Calculated properties

crystal	space group	theory	lowest zone-center optical phonon frequency (negative if imaginary) [cm^-1]
thallium indium phosphide (TlIn3P4)	P3m1	SevenNet-0 (machine-learned potential)	35.90
intermetallic Ni3Au3Sn2	Amm2	MACE-MPA-0 (machine-learned potential)	16.03